Computed values

| Formula | Symmetry | Case | Method | Remark | Result |
|---|---|---|---|---|---|
| Sb0.24Te0.17S0.59 glass | - | - | r²SCAN+rVV10 | - | mean coordination number (MCN) 2.280 |
| trigonal MoSe4W | P-3m1 | - | HSE06+SOC | - | Seebeck coefficient S of the undoped material at 600 K 19 μV K⁻¹ |
| tetragonal CoHf2Zr | P4/mmm | - | r²SCAN+SOC | - | orbital moment of Zr for c-axis magnetisation -0.001 Bohr magnetons; μ_orb of Hf (spins ∥ a) -0.006 Bohr magnetons; μ_orb of Zr (spins ∥ a) 0.003 Bohr magnetons |
| hexagonal CaCuSb | P63/mmc | V_Sb | HSE06 | further charges may be stable | (1−/2−) thermodynamic transition level above the valence band edge 0.20 eV; (1−/2−) thermodynamic transition level below the conduction band edge 0.09 eV |
| non-crystalline Fe0.6Co0.27B0.13 | - | - | r2SCAN | a learned potential made the glass | Young's modulus 156.108 GPa |
| Sc5CSe4 | I4/m | - | r2SCAN | - | elastic tensor component C16 2.7 GPa |
| hexagonal Au3Mn3Pd2 | P-62m | - | r2SCAN | - | electric field gradient (EFG) Vzz at gold nuclei -7.10 ×10²¹ V/m²; Au quadrupolar asymmetry parameter ηQ 0.03; magnitude of the Au quadrupole coupling constant 94.0 MHz; highest-frequency Au NQR line 47.0 MHz |
| orthorhombic MgMn4Pd5 | Pmmm | - | r²SCAN+SOC | - | magnetocrystalline anisotropy constant 0.17 MJ/m³; E_MAE 0.039 meV per magnetic atom |
| monoclinic MgO6V2 | C2/c | - | r2SCAN | - | hole polaron effective mass 9.0 m₀ |
| tetragonal CrFePd14 | P4/mmm | - | r²SCAN+SOC | - | orbital moment of Cr for c-axis magnetisation 0.027 Bohr magnetons; orbital moment of Fe for c-axis magnetisation 0.054 Bohr magnetons; μ_orb of Cr (spins ∥ a) 0.032 Bohr magnetons; μ_orb of Fe (spins ∥ a) 0.067 Bohr magnetons |
| tetragonal Cu2Ga2La | I4/mmm | - | r2SCAN | - | elastic tensor component C12 39.6 GPa; elastic tensor component C44 20.8 GPa |
| tetragonal BaCuGa2Ir | P4/mmm | - | r2SCAN | - | electric field gradient (EFG) Vzz at iridium nuclei -5.42 ×10²¹ V/m²; Ir quadrupolar asymmetry parameter ηQ 0.00 |
| orthorhombic AgAuZn3 | Pnma | 197Au Mössbauer spectrum | r2SCAN | - | QS(Au) 0.64 mm/s; electric field gradient (EFG) Vzz at gold nuclei 5.53 ×10²¹ V/m²; Au quadrupolar asymmetry parameter ηQ 0.72 |
| tetragonal Ag3Au | I4/mmm | 197Au Mössbauer spectrum | r2SCAN | - | QS(Au) 0.02 mm/s |
| tetragonal Si2SnY5 | I4/mcm | - | r2SCAN | - | electric field gradient (EFG) Vzz at tin nuclei 0.02 ×10²¹ V/m²; electric field gradient (EFG) Vzz at silicon nuclei 2.21 ×10²¹ V/m²; Si quadrupolar asymmetry parameter ηQ 0.44 |
| tetragonal Au2Pd9Zn | P4/mmm | - | r2SCAN | - | electric field gradient (EFG) Vzz at gold nuclei 0.57 ×10²¹ V/m²; Au quadrupolar asymmetry parameter ηQ 0.00; magnitude of the Au quadrupole coupling constant 7.49 MHz; highest-frequency Au NQR line 3.74 MHz |